First-principles data

formula  space group  system  functional  remark  result
the 180° domain wall on (11-20) in R3c LiNbO3  -  the Y wall, at +2% biaxial strain across the polar axis  DFT (r2SCAN)  not checked against measurements  wall energy 161.8 mJ/m²; barrier for the whole wall to move one step 37.0 mJ/m²; change in polarization across the wall 160.5 μC/cm²
CH3NC(CH2)NCH adsorbed on Ru(10-11)  -  -  rev-vdW-DF2  -  shortest bond from adsorbate C to surface Ru 2.05 Å; shortest bond from adsorbate N to surface Ru 2.04 Å; longest C-N bond length within the adsorbate 1.48 Å; C-C bond length within the adsorbate 1.43 Å
atomic Br adsorbed on clean Ir(111)  -  adsorbate loading of 0.98 per nm²  r²SCAN+rVV10  -  deformation energy of the surface 0.14 eV; interaction energy of the deformed adsorbate and surface -3.29 eV; nonlocal dispersion term of the adsorption energy -0.27 eV; zero-point energy change on adsorption 0.02 eV; highest harmonic wavenumber of the adsorbate 190 cm-1
F on O's site in a stack of amorphous HfO2 between Pt(111) electrodes  -  9.0 Å from the electrode's outer plane at interface 1, in the amorphous HfO2, at a site bonded to 4 Hf, 9.9×10¹³ per cm²  LAK  one site in one model; the charge is unsure; run without spin  charge state at the electrode's Fermi level 1 e
sublimation 1/2 Ga2(dmae)2(Me)4(s) → GaC6H16NO(g)  -  molecular crystal, space group Pna21, hypothetical packing copied from the In analogue  PBE0-D4//rev-vdW-DF2  the same calculation in rev-vdW-DF2 missed its lab check on differences between like compounds  static sublimation energy (no vibrations) 105.1 kJ/mol; sublimation enthalpy at 298 K 100.1 kJ/mol
Br-atom loss on electron ionization of gaseous RuBr4 (products: RuBr3⁺ + Br + 2 e⁻)  -  -  r²SCAN-D4//ωB97X-D3(BJ)  not checked against measurements; a ground state's spin is unsure  thermochemical threshold energy at 0 K 11.09 eV
Al  Fm-3m  pair of off-center substitutional F atoms on Al sites, 108-site supercell, 2.27 Å apart, on lattice sites 2.82 Å apart, sharing no host neighbours, each F beside 2 Al  RPBE on rescaled r²SCAN geometries  the same calculation in r2SCAN missed its lab check on indium's pairs in Cu and Ag; takes r2SCAN's k-mesh correction, which is too large for this functional; may include binding to the vacancy beside F; the interaction reaches far, so further shells and periodic images may matter  binding energy (positive if they attract) 1.024 eV
amorphous oxide with a metal composition of In:Ga:Zn = 3:1:2  -  O atom (bonded to 2 In and 2 Ga at 1.87 to 2.42 Å), defect-free, melt-quenched sample 7  HSE06 on r²SCAN geometries  such values missed their lab check; a learned potential made the glass; the sign means little, as η is near 1  quadrupole coupling C_Q of ¹⁷O -2.41 MHz
GaInZnO4  R3m  Al-on-Ga substitution, 1 × 10²⁰ neutral defects per cm³, ordered configuration, averaged over crystal directions  r²SCAN + T-matrix and Boltzmann transport  this method missed its lab check; the real, disordered material conducts heat much less well  lattice thermal conductivity at 300 K (free paths limited by boundaries to 20 nm) 5.51 W/(m K); lattice thermal conductivity at 300 K (free paths limited by boundaries to 100 nm) 9.96 W/(m K); lattice thermal conductivity at 300 K (free paths limited by boundaries to 1000 nm) 17.0 W/(m K)
regular Al-O bond near the interface of a-Al2O3 deposited on bixbyite In2O3(001)  -  2.0 Å into the amorphous Al2O3 from interface 2, total charge 0, reaction: Al-O + H2 → Al-H + H-O  RPBE  one path at one site in one model; may include a change elsewhere in the stack; an end point may not be fully relaxed; the path dips below its start; not checked against measurements  energy of the initial state relative to the neutral site alone and H2 in the gas 2.76 eV
gas-phase dissociative electron attachment e⁻ + InHMe2 → InMe2⁻ + H  -  -  B2GP-PLYP-D3(BJ)//ωB97X-D3(BJ)  not checked against measurements  thermochemical threshold energy at 0 K 1.68 eV
PO* on Mo(110)  -  -  r²SCAN+rVV10//rev-vdW-DF2  the same calculation in rev-vdW-DF2 missed its lab check  formation energy (against H2O(g), PH3(g) and H2(g)) -2.53 eV
Ta(NMe2)5 adsorbed on α-quartz SiO2(0001) with 9.7 geminal silanols per nm²  -  coverage 0.70 per nm², intact  r²SCAN+rVV10  -  deformation energy of the surface 0.00 eV; deformation energy of the adsorbate 0.02 eV; interaction energy of the deformed adsorbate and surface -0.79 eV; nonlocal dispersion term of the adsorption energy -0.60 eV
Si(100)-(2×1), with one NH2 and one H on each dimer, and every NH2 on the same side of the row  -  reaction N-H* + ZrCl4 → N-ZrCl3* + HCl (first ligand exchange), 1.18 nm² cell  r²SCAN+rVV10  not checked against measurements  adsorption energy before reaction (negative if bound) -1.81 eV; reaction energy (from the separated reactants to the separated products) 0.01 eV; reaction energy (from the separated reactants to the separated products, at the best site found) -0.06 eV; reaction energy (from the separated reactants to the adsorbed products, before desorption) -0.69 eV; desorption energy of the gaseous product 0.70 eV
Co(CH3NC(CH3)NCH2) adsorbed on Co/Si-terminated CoSi(100) precovered with 6.8 SiCl per nm²  -  supercell area of 1.17 nm²  r²SCAN+rVV10//rev-vdW-DF2  the same calculation in rev-vdW-DF2 missed its lab check on clean surfaces; the energy of spin polarization is rev-vdW-DF2's; the layer has a lower arrangement that the search missed; the slab's lower magnetic state isn't used  formation energy (against Co(s), CH4(g), NH3(g) and H2(g)) 4.91 eV
clean Mo(110) compared with amorphous SiO2 with an OH density of 4.1 nm⁻²  -  initial uptake of HfCl4 after the inhibitor pyridine (100 Pa; a layer with a one-molecule gap in each cell wherever it stays), 10 Pa precursor partial pressure  transition-state theory on rev-vdW-DF2//r²SCAN+rVV10 (no better than guessing on published processes)  this method missed its lab check on sticking probabilities; first steps on ideal surfaces, not a film's selectivity; one patch of a glass that a learned potential made; the limits are for a further step that takes 1 s or no time; the slab has a lower form; this approach missed its lab check on selectivity; uptake on Mo(110) is rough  lower limit of log10 of the uptake rate on Mo(110) over that on SiO2 (150 °C) -8.7; lower limit of log10 of the uptake rate on Mo(110) over that on SiO2 (250 °C) -10.0; lower limit of log10 of the uptake rate on Mo(110) over that on SiO2 (350 °C) -10.4; upper limit of log10 of the uptake rate on Mo(110) over that on SiO2 (150 °C) 0.1; upper limit of log10 of the uptake rate on Mo(110) over that on SiO2 (250 °C) 0.3; upper limit of log10 of the uptake rate on Mo(110) over that on SiO2 (350 °C) 0.6
Si0.5Ge0.5(100) surface with OH bound to the Si atom and H to the Ge atom of each dimer, on alternating sides of the row  -  surface O atom (bonded to H and Si, and to Mo of the adsorbate; 0.1 Å below the adsorbate-free surface's top heavy atom) beside intact adsorbed MoO2Cl2, coverage = 0.82/nm2  r²SCAN ΔSCF on r²SCAN+rVV10 geometries  its lab check passed, but had no case like this; one random arrangement of the alloy; at best metastable, as a reacted form is lower  core-level O 1s binding energy (from the vacuum level of the adsorbate-free surface, calibrated to one measured line) 537.27 eV
cleavage of the Si–Br bond by water, assisted by H3PO4, in the Si(SiH3)3–Br cluster model of halogen-etched silicon in aqueous solution  -  1 M etchant, 3 more waters treated explicitly, associative channel  PBE0-D3(BJ)/SMD//B3LYP-D4  this method missed its lab check; no saddle was found, so a constrained structure stands in for it  Gibbs energy of the first transition state relative to the separated reactants (Si-O forms, 25 °C) 41.8 kJ/mol
(010)-oriented β-Ga2O3 with a hydroxylated surface (terminal OH: 5.8 × 10¹⁴ cm⁻², bridging OH: 5.8 × 10¹⁴ cm⁻²)  -  adsorbed product of the step O-H* + GaMe3 → O-GaMe2* + CH4, coverage = 0.73/nm2  r²SCAN on r²SCAN+rVV10 geometries  the product may have lower forms  shift of the vacuum level by the adsorbate (relative to the adsorbate-free surface) -0.08 eV
AlN with 33.3% cation-site Sc doping in the layered-hexagonal (h-BN-type) phase, layers held planar  -  on a wurtzite-phase (0001) template at +2% epitaxial strain, single quasirandom Al32Sc16N48 supercell  DFT (PBEsol)  not checked against measurements  lattice constant a 3.334 Å; lattice constant c 4.377 Å
isolated neutral Ne–Cr atom pair  -  lowest-energy electronic solution found, classical scattering integral over the repulsive part of the pair potential, energy as E_CM  scalar-relativistic CCSD(T)  not checked against measurements  momentum-transfer cross section (at 100 eV) 2.59 Å²; momentum-transfer cross section (at 300 eV) 1.37 Å²; momentum-transfer cross section (at 1000 eV) 0.654 Å²; momentum-transfer cross section (at 3000 eV) 0.290 Å²
an O vacancy with added 2 Cl near the interface of amorphous Al2O3 on amorphous InGaZnO4  -  0.2 Å into the amorphous InGaZnO4 from interface 1  DFT (r2SCAN)  one site in one model; a lower structure may be missing; not checked against measurements  passivation reaction energy (negative if exothermic) exchanging atoms with Cl2 molecules (Fermi level at mid-gap of amorphous InGaZnO4) -0.24 eV; passivation reaction energy (negative if exothermic) from 2 HCl, releasing H2 (Fermi level at mid-gap of amorphous InGaZnO4) 1.70 eV
Si dangling bond back-bonded to three N atoms near the interface of Si3N4 on the polar faces of Al0.25Ga0.75N  -  1.0 Å into the amorphous Si3N4 from interface 2, the N face, (000-1), of Al0.25Ga0.75N against Si3N4, total charge 0, reaction: Si• + H2 → Si-H + H  r²SCAN+rVV10  one path at one site in one model; not checked against measurements  energy of the initial state relative to the neutral dangling bond alone and H2 in the gas 0.00 eV; energy of the transition state relative to the neutral dangling bond alone and H2 in the gas 0.58 eV; reaction energy from separated reactants to separated products 0.68 eV
RuO4-adsorbed hydroxylated anatase TiO2 (001) surface, 4.7 terminal OH groups/nm²  -  molecularly adsorbed at 0.78 per nm²  RPA@PBEsol//r²SCAN+rVV10  not checked against measurements; the real surface's reconstruction is left out  adsorption energy (negative if bound) -0.41 eV
the gas-phase reaction MoOCl4 + Si(OOH)(OSiH3)3 → Mo(OOSi(OSiH3)3)(OH)Cl4  -  second reactant: a molecular model of a hydroperoxide; surface modeled: silica  ωB97X-D3(BJ)  -  Hirshfeld charge on the Mo in the product 0.81 e
gaseous Ir(EtCp)(CO)  -  name: carbonyl(ethylcyclopentadienyl)iridium  ωB97M-V//ωB97X-D3(BJ)  the singlet is spin-contaminated, so the true gap may differ much; a ground state's spin is unsure  electronic energy of the singlet relative to the triplet 0.07 eV
free-standing HfO2(111) (rhombohedral R3 parent phase, thickness of 5 cation layers)  -  indexed on a 5.1 × 5.1 × 5.1 Å cell, 1×2 cell, with 1 × (O²⁻ added on the positive face and O²⁻ taken off on the negative face) per 88 Å² cell, faces named by its polarization as cut  r²SCAN+rVV10  not checked against measurements; the film left that phase as it relaxed, and what it became depends on the search  spacing between cation layers 1 and 2 (counted from the polarization's positive face) 2.980 Å; spacing between cation layers 2 and 3 (counted from the polarization's positive face) 2.956 Å; spacing between cation layers 3 and 4 (counted from the polarization's positive face) 2.967 Å; spacing between cation layers 4 and 5 (counted from the polarization's positive face) 2.962 Å
wurtzite GaN  P63mc  antisite N on the Ga sublattice, charge +3, spin 1/2, about Cs symmetry, nucleus: N with 3 Ga at 1.92 to 1.95 Å, with the most spin  PBEsol on HSE06 geometries  -  isotropic ¹⁴N hyperfine coupling a 21.0 MHz; axial ¹⁴N hyperfine coupling b (A∥ = a + 2b) 31.7 MHz; quadrupole coupling eQVzz/h of ¹⁴N 3.21 MHz; net spin on the atom (in its Voronoi cell) 0.706 electrons
In4NiLa  Cmcm  structure optimized with r2SCAN, axes chosen so that b > c > a  r²SCAN + spin-orbit coupling + Boltzmann transport with a constant mean free path  the same calculation in r2SCAN missed its lab check; a component's sign depends on the scattering that is assumed  ordinary weak-field Hall coefficient at 295 K (negative if electron-like) (field along a) -0.984 ×10⁻¹⁰ m³/C; ordinary weak-field Hall coefficient at 295 K (negative if electron-like) (field along b) 3.65 ×10⁻¹⁰ m³/C; ordinary weak-field Hall coefficient at 295 K (negative if electron-like) (field along c) 4.12 ×10⁻¹⁰ m³/C; ordinary weak-field Hall coefficient at 295 K (negative if electron-like) (averaged over directions) 2.26 ×10⁻¹⁰ m³/C
a-GaZnO (Ga:Zn = 2:1)  -  Ga atom (bonded to 4 O at 1.81 to 1.90 Å) (the higher in coupling of 2 such), defect-free, melt-quenched sample 1  DFT (r2SCAN)  such values missed their lab check; a learned potential made the glass  quadrupole coupling C_Q of ⁷¹Ga 17.6 MHz; field-gradient asymmetry η 0.86
Pca2_1 Hf0.5Zr0.5O2 (001) slab in vacuum (6 cation layers)  -  polar axis c, Hf and Zr in alternate planes, 1×2 cell, with 2 × (OH⁻ added on the positive face and H⁺ added on the negative face), doped with 2 Y for Hf and 1 O vacancy per 53 Å² cell, dopants in the outermost cation layer at the polarization's positive face  LDA on r²SCAN+rVV10 geometries  not checked against measurements; includes a lasting rearrangement of the host; sensitive to the arrangement of H  change on doping in the vacuum-level step (polarization's positive face minus polarization's negative face) 0.07 eV
the aqueous oxidation of the Si-Si bond of SiH3-SiH3 (a cluster model of silicon) by H2O2 with H3O⁺  -  3 further explicit waters, etchant at 1 mol/L, its parts already together, one-step oxidation  LC-ωPBE-D3(BJ)/SMD//B3LYP-D4  this method missed its lab check  Gibbs energy of the reactant complex relative to the separated reactants (25 °C) 22.3 kJ/mol; Gibbs energy of the transition state relative to the separated reactants (2 Si-O bonds form, Si-Si breaks, O-O breaks and 3 H transfers, 25 °C) 154.4 kJ/mol; Gibbs energy of the product complex relative to the separated reactants (25 °C) -480.6 kJ/mol